Calculated properties

Task: estimate the PET-OMat-S (machine-learned potential) result for BaSrTi₂O₆ (BST 50/50) in Fm3̄m (remark: doubtful: the cells may differ in a second way, such as a distortion that only some of them made, so their differences needn't come from the stated change).
Answer: E − E(Amm2 ordering) 12.13 meV atom⁻¹

Q: What does r2SCAN give for AlIn₃P₂N₂ in Imm2?
A: The E − E(Amm2 ordering) is -10.86 meV atom⁻¹.

Q: What does PBEsol give for Hf3ZrN2 in Immm (remark: doubtful: it includes the strain energy of another functional's geometry)?
A: The E − E(Amm2 ordering) is 0.122 meV atom⁻¹.

Task: estimate the LDA result for Ni₂CoB₃ in C2/m (remark: doubtful: it includes the strain energy of another functional's geometry).
Answer: E − E(Amm2 ordering) -1.632 meV atom⁻¹

Q: What does HSEsol give for GaIn₃P₄ in P4̄3m (remark: doubtful: it includes the strain energy of another functional's geometry)?
A: The E − E(Amm2 ordering) is -7.750 meV atom⁻¹.

Q: What does PBEsol give for Zr₂SrBaO₆ in I4/mmm?
A: The E − E(Amm2 ordering) is 3.876 meV atom⁻¹.

Q: What does PBE give for BAl₃As₄ in P4̄3m (remark: doubtful: it includes the strain energy of another functional's geometry)?
A: The E − E(Amm2 ordering) is -23.67 meV atom⁻¹.

Task: estimate the LDA result for Al₃Ni₃Zr₂Y in Ima2 (remark: doubtful: it includes the strain energy of another functional's geometry).
Answer: E − E(Amm2 ordering) -14.68 meV atom⁻¹

Q: What does PBE give for WZrO₅ in P1?
A: The E − E(Amm2 ordering) is -34.08 meV atom⁻¹.

Task: estimate the PBEsol result for Zr₃HfO₈ in P4̄2m (remark: doubtful: it includes the strain energy of another functional's geometry).
Answer: E − E(Amm2 ordering) 0.263 meV atom⁻¹

Task: estimate the PBE+D3 result for PbSi3C4 in Amm2 (Pm order) (remark: doubtful: it includes the strain energy of another functional's geometry).
Answer: E − E(Amm2 ordering) -0.002 meV atom⁻¹

Q: What does PBE give for NbScSr₂O₆ in I4/mmm (remark: doubtful: it includes the strain energy of another functional's geometry)?
A: The E − E(Amm2 ordering) is -31.35 meV atom⁻¹.

Task: estimate the PBE0 result for Zn₂CdMgO₄ in P1 (remark: doubtful: it includes the strain energy of another functional's geometry).
Answer: E − E(Amm2 ordering) -6.856 meV atom⁻¹

Q: What does PET-OMat-S (machine-learned potential) give for TaNb2W3 in P2/m?
A: The E − E(Amm2 ordering) is -6.869 meV atom⁻¹.

Q: What does PBEsol give for Ga₄NPAs₂ in P4̄2m (ordered Imm2 structure with 100% unlike-atom pairs)?
A: The E − E(Amm2 ordering) is -18.74 meV atom⁻¹.

Q: What does PBE+rVV10L give for Cr₂WB₃ in Cmcm (remark: doubtful: it includes the strain energy of another functional's geometry)?
A: The E − E(Amm2 ordering) is -4.238 meV atom⁻¹.

Task: estimate the PBE result for InScN₂ in P4/mmm.
Answer: E − E(Amm2 ordering) 17.48 meV atom⁻¹

Q: What does PBEsol give for ZrHf₃O₈ in C2/c?
A: The E − E(Amm2 ordering) is -0.134 meV atom⁻¹.

Task: estimate the HSE06 result for Al₂In₄B₂Sb₃As₅ in P1 (remark: doubtful: it includes the strain energy of another functional's geometry).
Answer: E − E(Amm2 ordering) 24.61 meV atom⁻¹

Q: What does SCAN give for Ti₂LaKO₆ in P4/mmm (remark: doubtful: it includes the strain energy of another functional's geometry)?
A: The E − E(Amm2 ordering) is 18.43 meV atom⁻¹.

Q: What does PBE give for NbTaB₂ in P2₁/m (ordered P21/m structure with 60% unlike-atom pairs) (remark: doubtful: it includes the strain energy of another functional's geometry)?
A: The E − E(Amm2 ordering) is 0.381 meV atom⁻¹.

Q: What does PET-OMAD-S (machine-learned potential) give for Nb₂CN in Cmmm (P4/mmm ordering)?
A: The E − E(Amm2 ordering) is 17.59 meV atom⁻¹.

Q: What does r2SCAN give for MoWO₅ in C2/m (ordered C2/m structure with 71% unlike-atom pairs) (remark: doubtful: it includes the strain energy of another functional's geometry)?
A: The E − E(Amm2 ordering) is -1.647 meV atom⁻¹.

Q: What does PBE+D4 give for Zn₄Te₂SSe in P1 (remark: doubtful: it includes the strain energy of another functional's geometry)?
A: The E − E(Amm2 ordering) is -2.378 meV atom⁻¹.